Calculated properties

At the r2SCAN with HSE06's shift level, a-As36Ge26Te38 (remark: a learned potential made the glass) shows a n(1550 nm) of 4.144.
According to r2SCAN with HSE06's shift, a-Si10Te90 (remark: a learned potential made the glass) has a n(1550 nm) of 4.551.
At the r2SCAN with HSE06's shift level, a-Ge50Se29Te21 (remark: a learned potential made the glass) shows a n(1550 nm) of 4.111.
At the r2SCAN with HSE06's shift level, a-Ge20Se55Te25 (remark: a learned potential made the glass) shows a n(1550 nm) of 2.937.
At the r2SCAN with HSE06's shift level, amorphous Ge5Te55Se40 (remark: a learned potential made the glass) shows a n(1550 nm) of 4.133.
At the r2SCAN with HSE06's shift level, a-P15Te85 (remark: a learned potential made the glass) shows a n(1550 nm) of 5.061.
According to r2SCAN with HSE06's shift, a-Ge32Te52S16 (remark: a learned potential made the glass) has a n(1550 nm) of 3.828.
At the r2SCAN with HSE06's shift level, a-Ge25Sb17As14Se44 (remark: a learned potential made the glass) shows a n(1550 nm) of 3.758.
According to r2SCAN with HSE06's shift, a-Ge22Si20Te51Se7 (remark: a learned potential made the glass) has a n(1550 nm) of 3.287.
According to r2SCAN with HSE06's shift, amorphous Ge34Te66 (remark: a learned potential made the glass) has a n(1550 nm) of 4.661.
At the r2SCAN with HSE06's shift level, a-Ga15Te77Se8 (remark: a learned potential made the glass) shows a n(1550 nm) of 4.313.
According to r2SCAN with HSE06's shift, a-Sb29Ge21Te50 (remark: a learned potential made the glass) has a n(1550 nm) of 5.112.
At the r2SCAN with HSE06's shift level, a-Ge29Si14Te57 (remark: a learned potential made the glass) shows a n(1550 nm) of 3.899.
At the r2SCAN with HSE06's shift level, a-Si26Ge9Te37Se28 (remark: a learned potential made the glass) shows a n(1550 nm) of 2.707.
According to r2SCAN with HSE06's shift, a-Ge15Sb14Te71 (remark: a learned potential made the glass) has a n(1550 nm) of 4.734.
According to r2SCAN with HSE06's shift, amorphous Ge20Sb15Se60S5 (remark: a learned potential made the glass) has a n(1550 nm) of 2.673.